First-principles data

DFT-PBEsol run on ZrSiC2 (R3m), +2.25% uniaxial strain along [0001], other dimensions held (remark: doubtful) finished: static dielectric constant = 21.4
rigid-ion Morse (force field) run on ordered Mg0.5Zn0.5O (#156), under an applied pressure of 2.5 GPa finished: volume = 11.7 Å³ per atom